Task: estimate the r²SCAN+rVV10 result for ZrBa2OSe3 [Immm].
Answer: bulk over shear modulus 2.15, longitudinal sound speed 4.44 km/s, transverse sound speed 2.38 km/s, mean sound speed 2.66 km/s, Debye temperature 265 K and minimum lattice thermal conductivity 0.57 W/(m K)

Q: What does r²SCAN give for Sn3IrY4 [Pmm2]?
A: The electrons per atom (filled shells, Y 4d) is 2.0, the band centre from the Fermi level (filled shells, Y 4d) is -1.88 eV, the electrons per atom (filled shells, Ir 5d) is 8.1, the band centre from the Fermi level (filled shells, Ir 5d) is -2.20 eV, the electrons per atom (filled shells, Sn 5s) is 1.3 and the band centre from the Fermi level (filled shells, Sn 5s) is -7.71 eV.